With DFT (r2SCAN), we obtain for Ag2GaSnS4 in I-4 an energy of formation of -0.41 eV/atom.

With DFT (r2SCAN), we obtain for Sc₃Pd₄Al₂ in P-3m1 an interband ε2 (3 eV) of 10 and an interband ε2 (5 eV) of 7.6.

Calculations on AgP₂ (silver diphosphide) in P2₁/c with DFT (r2SCAN) yield an energy of formation of -0.05 eV/atom. In experiments on it, the formation enthalpy is -44.8 kJ/mol (298 K, relative to white phosphorus).

Calculations on CaZrIr in P4/nmm with DFT (r2SCAN) yield an interband ε2 (0.5 eV) of 11, an interband ε2 (0.75 eV) of 14, an interband ε2 (1 eV) of 16, an interband ε2 (1.25 eV) of 23, an interband ε2 (1.5 eV) of 26 and an interband ε2 (2 eV) of 11.

With DFT (r2SCAN), we obtain for L12 Ni3Pt in Pm-3m a mean Bader basin volume (Ni) of 10.3 Å³ and a mean Bader basin volume (Pt) of 16.7 Å³.

With DFT (r2SCAN), we obtain for Ca2AuZnSn2 in P-6m2 a resistivity times mean free path along worst axis of 23.9 ×10⁻¹⁶ Ω m².

With r2SCAN shifted to the HSE06 gap, we obtain for GdNb₂O₆ in P-1 a refractive index at long wavelengths of 2.47, an electronic permittivity of 6.10, a refractive index at 589 nm of 1.46, a birefringence at long wavelengths of 0.734, a birefringence at 589 nm of 0.976 and an onset of direct absorption at 1 per μm of 1.50 eV.

With DFT (r2SCAN), we obtain for TiPtAl in P6₃/mmc a calculated band gap of 0.00 eV.